Compound	Functional	Remark	Ir–Te bond length to the nearest neighbor (q = 0) [Å]	net Bader charge of Ir in the 0 charge state [e]	Ir–Te bond length to the nearest neighbor (q = -1) [Å]	net Bader charge of Ir in the -1 charge state [e]
Ir-for-Mo substitution in a freestanding 2H-phase MoTe2 monolayer	DFT-HSE06	such sites, shapes and spins missed their lab check	2.59	-0.56	2.62	-0.53